With HSE06, we obtain for a neutral Ti vacancy (Vac_Ti) (site 3 of 4) in orthorhombic Ti4TaV3Si8 [Pmm2, no. 25] (32 atoms per supercell, pure elements as reference) (remark: doubtful: it includes the strain energy of another functional's geometry) a formation energy E_f of 2.12 eV.